| Formula | System | Method | Remark | log10 gas pressure (bar, 25 °C) | log10 gas pressure (bar, 100 °C) | log10 gas pressure (bar, 400 °C) |
|---|---|---|---|---|---|---|
| single H atom inserted into amorphous Ta<sub>50</sub>C<sub>25</sub>N<sub>25</sub> | average over structural realizations, fractional occupancy 0.5 at the lowest-energy site, at equilibrium in an ideal H<sub>2</sub> atmosphere | RPBE on rescaled r²SCAN geometries | not checked against measurements; a cell of the glass isn't fully settled; a learned potential made the glass | -2.5 | -0.6 | 2.8 |